Computed values

YLiSi (No. 189)
functional: DFT (r2SCAN)
heat of formation: -0.67 eV per atom

Ta2TlO4F3 (No. 140)
functional: r2SCAN+rVV10
density: 7.49 g/cm³
formation energy ΔE_cp relative to the most competing phases: 95 meV/atom
atomisation energy per atom: 6.27 eV per atom

Lu2YFe3Al3 (R-3m)
functional: DFT (r2SCAN)
density: 7.11 g/cm³
formation energy ΔE_cp relative to the most competing phases: 21 meV/atom
atomisation energy per atom: 4.48 eV per atom
electronic density of states at the Fermi level N(E_F): 0.49 per eV per atom

Ni9As (No. 83)
functional: DFT (PBE)
average volume per atom: 11.2 A^3/atom

V4Zr5MgF30 (No. 148)
functional: r2SCAN+U
remark: the magnetic order is undecided
total magnetic moment per atom: 0.00 μB/atom

HgCuSbSe2S (No. 36)
functional: r2SCAN+rVV10
density: 6.54 g/cm³
formation energy ΔE_cp relative to the most competing phases: 98 meV/atom
atomisation energy per atom: 2.88 eV per atom

Li20Co11O32 (C2)
functional: r2SCAN+U
density: 4.22 g/cm³
formation energy ΔE_cp relative to the most competing phases: 37 meV/atom

NbMnO4 (No. 12)
functional: r2SCAN+U
highest magnetic moment on any atom: 3.33 μB
magnetization: 0.00 T
min(E_non-FM) − E_FM: -2.3 meV per magnetic atom

Ca2BeP2 (Ibam)
functional: DFT (PBE)
density: 2.49 g/cm³
formation energy ΔE_cp relative to the most competing phases: -57 meV/atom
atomisation energy per atom: 3.91 eV per atom

rock-salt SnTe (No. 225)
functional: hybrid DFT (HSE06)
computed direct band gap: 0.17 eV
observed: band gap 0.18 eV

MoWTe4 (No. 31)
functional: r2SCAN+rVV10
computed bandgap energy: 0.00 eV

Fe4Cl13 (No. 2)
functional: r2SCAN+rVV10
highest magnetic moment on any atom: 3.94 μB
magnetization: 0.53 T

AlLi5S4 (No. 11)
functional: r2SCAN+rVV10
heat of formation: -1.49 eV per atom

KMn2PS (I4mm)
functional: r2SCAN+rVV10
highest magnetic moment on any atom: 3.78 μB
magnetization: 0.00 T
min(E_non-FM) − E_FM: -565 meV per magnetic atom

ReFeLa2O8 (No. 82)
functional: r2SCAN+U
density: 6.51 g/cm³

MgBr2O6 (No. 147)
functional: DFT (r2SCAN)
heat of formation: -0.50 eV per atom